Relaxed structures from a DFT study of acetic acid adsorbed on 4H-SiC(000-1), with one H on each top C atom

They can include metastable forms and reference structures, such as a clean host or a free molecule. Learned potentials proposed many of the starting structures, and made any amorphous part.

A slab (C50H28O2Si48), relaxed in r2SCAN+rVV10 with the first 36 atoms held:
128
Lattice="10.6518 0 0 -5.3259 9.2248 0 0 0 32" pbc="T T F"
H 0 0 5
H 5.326 0 5
H 2.663 1.537 5
H 7.989 1.537 5
H 0 3.075 5
H 5.326 3.075 5
H -2.663 4.612 5
H 2.663 4.612 5
H 0 6.15 5
H 5.326 6.15 5
H -2.663 7.687 5
H 2.663 7.687 5
Si 0 0 6.491
Si 5.326 0 6.491
Si 2.663 1.537 6.491
Si 7.989 1.537 6.491
Si 0 3.075 6.491
Si 5.326 3.075 6.491
Si -2.663 4.612 6.491
Si 2.663 4.612 6.491
Si 0 6.15 6.491
Si 5.326 6.15 6.491
Si -2.663 7.687 6.491
Si 2.663 7.687 6.491
C 3.551 0 7.114
C 8.877 0 7.114
C 0.888 1.537 7.114
C 6.213 1.537 7.114
C -1.775 3.075 7.114
C 3.551 3.075 7.114
C 0.888 4.612 7.114
C 6.213 4.612 7.114
C -1.775 6.15 7.114
C 3.551 6.15 7.114
C -4.438 7.687 7.114
C 0.888 7.687 7.114
Si 3.551 0 9.005
Si 8.877 0 9.005
Si 0.888 1.537 9.006
Si 6.214 1.537 9.005
Si -1.775 3.075 9.005
Si 3.551 3.075 9.005
Si 0.888 4.612 9.006
Si 6.214 4.612 9.006
Si -1.775 6.15 9.005
Si 3.551 6.149 9.005
Si -4.438 7.687 9.006
Si 0.888 7.687 9.006
C 0 0 9.641
C 5.326 -0.001 9.64
C 2.663 1.537 9.64
C 7.989 1.537 9.64
C 0 3.075 9.641
C 5.326 3.075 9.64
C -2.662 4.612 9.64
C 2.664 4.612 9.64
C 0 6.149 9.641
C 5.326 6.15 9.641
C -2.663 7.687 9.64
C 2.664 7.687 9.64
Si 0 -0.001 11.524
Si 5.326 0 11.523
Si 2.664 1.537 11.523
Si 7.989 1.537 11.523
Si 0 3.074 11.525
Si 5.326 3.075 11.524
Si -2.663 4.612 11.524
Si 2.664 4.612 11.523
Si 0 6.149 11.525
Si 5.326 6.149 11.524
Si -2.663 7.687 11.523
Si 2.664 7.686 11.524
C 1.776 0 12.154
C -0.888 1.536 12.155
C 4.439 1.537 12.155
C 1.777 3.074 12.153
C 7.102 3.075 12.152
C -0.887 4.612 12.157
C 4.439 4.612 12.155
C -3.55 6.15 12.154
C 1.776 6.149 12.155
C -0.887 7.687 12.155
C 4.439 7.687 12.156
C 1.775 9.223 12.152
Si 1.777 0 14.045
Si 7.101 0 14.042
Si -0.888 1.536 14.047
Si 4.44 1.539 14.048
Si 1.778 3.073 14.042
Si 7.1 3.075 14.043
Si -0.888 4.612 14.05
Si 4.441 4.61 14.048
Si -3.55 6.149 14.044
Si 1.777 6.149 14.045
Si -0.887 7.688 14.045
Si 4.44 7.685 14.047
C 0.001 -0.001 14.644
C 5.327 -0.001 14.642
C 2.664 1.537 14.642
C 7.988 1.536 14.636
C 0.003 3.073 14.64
C 5.328 3.074 14.644
C 2.663 4.611 14.642
C 7.988 4.612 14.641
C 5.327 6.149 14.643
C 0.001 6.151 14.643
C -2.663 7.686 14.642
C 2.663 7.687 14.642
H 0.013 0.001 15.746
H 5.33 0.004 15.743
H 2.661 1.54 15.743
H 7.952 1.551 15.736
H 0.019 3.049 15.739
H 5.344 3.073 15.745
H 2.665 4.607 15.744
H 7.962 4.606 15.741
H 5.331 6.144 15.745
H 0.004 6.164 15.745
H -2.663 7.687 15.744
H 2.659 7.685 15.744
H -0.34 4.473 17.558
H 9.131 1.213 17.792
O 7.616 2.913 17.884
O -0.988 1.998 17.988
C 8.805 3.044 18.037
C -1.127 4.329 18.3
H -1.83 5.156 18.269
H -0.646 4.283 19.278

A slab (C50H28O2Si48), relaxed in r2SCAN+rVV10 with the first 36 atoms held:
128
Lattice="10.6518 0 0 -5.3259 9.2248 0 0 0 32" pbc="T T F"
H 0 0 5
H 5.326 0 5
H 2.663 1.537 5
H 7.989 1.537 5
H 0 3.075 5
H 5.326 3.075 5
H -2.663 4.612 5
H 2.663 4.612 5
H 0 6.15 5
H 5.326 6.15 5
H -2.663 7.687 5
H 2.663 7.687 5
Si 0 0 6.491
Si 5.326 0 6.491
Si 2.663 1.537 6.491
Si 7.989 1.537 6.491
Si 0 3.075 6.491
Si 5.326 3.075 6.491
Si -2.663 4.612 6.491
Si 2.663 4.612 6.491
Si 0 6.15 6.491
Si 5.326 6.15 6.491
Si -2.663 7.687 6.491
Si 2.663 7.687 6.491
C 3.551 0 7.114
C 8.877 0 7.114
C 0.888 1.537 7.114
C 6.213 1.537 7.114
C -1.775 3.075 7.114
C 3.551 3.075 7.114
C 0.888 4.612 7.114
C 6.213 4.612 7.114
C -1.775 6.15 7.114
C 3.551 6.15 7.114
C -4.438 7.687 7.114
C 0.888 7.687 7.114
Si 3.551 0 9.005
Si 8.877 0 9.005
Si 0.888 1.537 9.005
Si 6.214 1.537 9.005
Si -1.775 3.075 9.005
Si 3.551 3.075 9.005
Si 0.888 4.612 9.005
Si 6.214 4.612 9.005
Si -1.775 6.15 9.005
Si 3.551 6.149 9.005
Si -4.438 7.687 9.005
Si 0.888 7.687 9.005
C 0 0 9.639
C 5.326 -0.001 9.639
C 2.663 1.537 9.639
C 7.989 1.538 9.639
C 0 3.075 9.639
C 5.326 3.075 9.64
C -2.663 4.612 9.64
C 2.663 4.612 9.64
C 0 6.15 9.639
C 5.326 6.149 9.64
C -2.663 7.687 9.64
C 2.663 7.687 9.639
Si 0.001 0 11.523
Si 5.326 -0.001 11.521
Si 2.663 1.537 11.522
Si 7.989 1.537 11.523
Si 0.001 3.075 11.522
Si 5.326 3.075 11.523
Si -2.663 4.612 11.523
Si 2.663 4.612 11.523
Si 5.326 6.15 11.523
Si 0 6.15 11.523
Si -2.662 7.687 11.523
Si 2.663 7.687 11.521
C 1.775 9.224 12.149
C 1.776 0 12.154
C -0.887 1.538 12.154
C 4.438 1.537 12.151
C 1.776 3.075 12.154
C 7.101 3.075 12.154
C -0.887 4.612 12.151
C 4.439 4.612 12.154
C -3.551 6.15 12.154
C 1.776 6.15 12.153
C -0.887 7.687 12.154
C 4.438 7.688 12.152
Si 1.777 0 14.045
Si 7.099 -0.001 14.04
Si -0.888 1.537 14.045
Si 4.44 1.535 14.042
Si 1.777 3.074 14.044
Si 7.101 3.073 14.046
Si -0.887 4.614 14.041
Si 4.438 4.611 14.046
Si -3.549 6.15 14.044
Si 1.775 6.15 14.045
Si -0.885 7.689 14.047
Si 4.436 7.688 14.042
C 0.001 -0.001 14.641
C 5.327 0.001 14.641
C 2.664 1.537 14.64
C 7.989 1.534 14.637
C 0 3.075 14.641
C 5.325 3.074 14.64
C -2.662 4.613 14.639
C 2.663 4.612 14.642
C 0 6.149 14.641
C 5.325 6.151 14.64
C -2.662 7.687 14.642
C 2.663 7.688 14.639
H 5.338 0.014 15.742
H 2.671 1.536 15.742
H 7.957 1.51 15.736
H 5.316 3.048 15.74
H 0.004 3.087 15.742
H -2.635 4.614 15.739
H 2.661 4.612 15.743
H -0.001 6.147 15.742
H 5.315 6.165 15.741
H -2.66 7.689 15.744
H 2.658 7.695 15.741
H 5.327 9.219 15.743
H 6.285 4.794 17.395
H 8.862 2.407 17.769
O 6.658 1.841 17.9
O 8.413 3.238 17.989
C 7.09 2.955 18.054
C 6.281 4.187 18.304
H 5.259 3.913 18.547
H 6.724 4.787 19.098

A slab (C50H28O2Si48), relaxed in r2SCAN+rVV10 with the first 36 atoms held:
128
Lattice="10.6518 0 0 -5.3259 9.2248 0 0 0 32" pbc="T T F"
H 0 0 5
H 5.326 0 5
H 2.663 1.537 5
H 7.989 1.537 5
H 0 3.075 5
H 5.326 3.075 5
H -2.663 4.612 5
H 2.663 4.612 5
H 0 6.15 5
H 5.326 6.15 5
H -2.663 7.687 5
H 2.663 7.687 5
Si 0 0 6.491
Si 5.326 0 6.491
Si 2.663 1.537 6.491
Si 7.989 1.537 6.491
Si 0 3.075 6.491
Si 5.326 3.075 6.491
Si -2.663 4.612 6.491
Si 2.663 4.612 6.491
Si 0 6.15 6.491
Si 5.326 6.15 6.491
Si -2.663 7.687 6.491
Si 2.663 7.687 6.491
C 3.551 0 7.114
C 8.877 0 7.114
C 0.888 1.537 7.114
C 6.213 1.537 7.114
C -1.775 3.075 7.114
C 3.551 3.075 7.114
C 0.888 4.612 7.114
C 6.213 4.612 7.114
C -1.775 6.15 7.114
C 3.551 6.15 7.114
C -4.438 7.687 7.114
C 0.888 7.687 7.114
Si 3.551 0 9.004
Si 8.877 0 9.005
Si 0.888 1.537 9.005
Si 6.214 1.537 9.005
Si -1.775 3.075 9.005
Si 3.551 3.075 9.005
Si 0.888 4.612 9.005
Si 6.214 4.612 9.005
Si -1.775 6.15 9.005
Si 3.551 6.15 9.004
Si -4.438 7.687 9.005
Si 0.888 7.687 9.005
C 0 0 9.64
C 5.326 0 9.639
C 2.663 1.537 9.639
C 7.989 1.538 9.64
C 0 3.075 9.64
C 5.327 3.075 9.64
C -2.663 4.612 9.64
C 2.663 4.612 9.639
C 0 6.149 9.64
C 5.326 6.15 9.639
C -2.663 7.688 9.639
C 2.663 7.687 9.638
Si 0 0 11.524
Si 5.325 -0.001 11.521
Si 2.664 1.537 11.522
Si 7.989 1.538 11.524
Si 0 3.075 11.524
Si 5.326 3.075 11.524
Si -2.662 4.612 11.524
Si 2.663 4.613 11.522
Si 0 6.15 11.524
Si 5.325 6.15 11.522
Si -2.662 7.688 11.522
Si 2.663 7.686 11.521
C 7.101 -0.001 12.149
C 1.776 3.075 12.15
C -3.551 6.151 12.149
C 1.776 0 12.154
C -0.888 1.538 12.158
C 4.438 1.537 12.153
C 7.102 3.075 12.157
C -0.888 4.612 12.156
C 4.438 4.612 12.153
C 1.776 6.15 12.152
C -0.888 7.688 12.152
C 4.438 7.687 12.153
Si -0.885 1.534 14.049
Si 4.438 1.536 14.044
Si 1.778 3.076 14.038
Si 7.097 3.075 14.048
Si -0.884 4.62 14.049
Si 4.437 4.613 14.045
Si -3.551 6.152 14.038
Si 1.773 6.15 14.045
Si -0.886 7.686 14.045
Si 4.438 7.686 14.044
Si -3.549 9.224 14.045
Si 1.773 9.221 14.037
C 5.327 0 14.639
C 2.662 1.538 14.639
C 7.987 1.534 14.642
C 0.002 3.075 14.642
C 5.324 3.075 14.643
C -2.664 4.615 14.641
C 2.662 4.612 14.639
C 5.327 6.149 14.639
C 0.002 6.153 14.641
C -2.662 7.686 14.639
C 2.663 7.688 14.639
C -5.325 9.223 14.643
H 2.662 1.542 15.741
H 7.955 1.484 15.741
H 0.064 3.093 15.742
H 5.322 3.074 15.745
H 2.654 4.611 15.741
H -2.679 4.67 15.74
H -0.007 6.138 15.741
H 5.33 6.151 15.741
H -2.66 7.678 15.741
H 2.657 7.69 15.74
H 0.005 9.221 15.74
H 5.328 9.22 15.745
H -1.737 3.072 16.756
O 8.744 2.929 17.703
O -0.785 4.87 17.827
C -1.37 3.968 18.375
C -1.603 3.845 19.849
H 7.976 3.836 20.049
H -1.202 2.897 20.209
H -1.134 4.676 20.366
